HfZr2GeO8 [Pmmm]; PBEsol; hole mass (harmonic mean over directions) 2.018 m_e
SrPbZrTiO6 [Pm]; PBEsol (remark: doubtful); hole mass (harmonic mean over directions) 1.700 m_e
PtAsF [P3m1]; rev-vdW-DF2; hole mass (harmonic mean over directions) 0.375 m_e
InGaS3 [R32]; PBEsol; hole mass (harmonic mean over directions) 0.623 m_e; shear modulus (Hill average) 27.58 GPa; Young's modulus (Hill average) 74.80 GPa; elastic constant C11 138.0 GPa; elastic constant C12 79.58 GPa
Na2ZnGeO4 [C2/m]; AM05+U (remark: doubtful); hole mass (harmonic mean over directions) 1.808 m_e
ordered MoS1.5Se0.5, 2D sheet; r²SCAN (remark: doubtful); hole mass (harmonic mean over directions) 2.891 m_e
Cd2PI [P3m1]; GLLB-SC (remark: doubtful); hole mass (harmonic mean over directions) 0.199 m_e
Na3LiC2O6 [Cm]; r²SCAN (remark: doubtful: the cell isn't fully relaxed); hole mass (harmonic mean over directions) 2.976 m_e; energy of mixing from Na2CO3 and Li2CO3 in the C2/m structure 26.09 meV/atom
In3AlGa2N6 [P31m]; PBE; hole mass (harmonic mean over directions) 0.221 m_e; shear modulus (Hill average) 71.27 GPa; Young's modulus (Hill average) 183.3 GPa; highest zone-centre vibration of the computed cell 674.9 cm⁻¹; energy of mixing from InGaN2 and InAlN2 in the P3m1 structure -1.272 meV/atom; Poisson's ratio (Hill average) 0.286
NaAgCO3 [P63/mmc]; PBE (remark: doubtful); hole mass (harmonic mean over directions) 1.721 m_e
GaAl2P2As [Cm]; r²SCAN; hole mass (harmonic mean over directions) 0.287 m_e
VCoSi [F-43m]; PBEsol; hole mass (harmonic mean over directions) 0.689 m_e
MoSSe [Pm], 2D sheet, layer count 2; PBE+D3(BJ); hole mass (harmonic mean over directions) 0.991 m_e
SnGe3S6Se2 [P1]; r²SCAN (remark: doubtful); hole mass (harmonic mean over directions) 0.729 m_e
Ga3Al2As4Sb [Imm2]; PBEsol; hole mass (harmonic mean over directions) 0.089 m_e
La2Sc8AlInN12 [C2/m]; r²SCAN; hole mass (harmonic mean over directions) 0.514 m_e
Sn2GeSeTe2 [P3m1]; optB86b-vdW; hole mass (harmonic mean over directions) 0.262 m_e
Mg2GeSiN4 [P21]; LDA; hole mass (harmonic mean over directions) 1.459 m_e
trigonal SbI3, 2D sheet, layer count 3; r²SCAN+rVV10; hole mass (harmonic mean over directions) 4.219 m_e
Ga3AlSbPAs2 [Pm]; PBEsol (remark: doubtful); hole mass (harmonic mean over directions) 0.291 m_e
Sc2InAl3Mg3O12 [Cm]; LAK (remark: doubtful); hole mass (harmonic mean over directions) 2.430 m_e
Sn3GeSi2N8 [Pm]; PBEsol (remark: doubtful); hole mass (harmonic mean over directions) 1.493 m_e
BaSrZrSnO6 [Pmmm]; LDA (remark: doubtful); hole mass (harmonic mean over directions) 1.118 m_e
ZrSn2S6 [C2/m]; LDA (remark: doubtful: the gap is so narrow that the bands may be inverted); hole mass (harmonic mean over directions) 0.397 m_e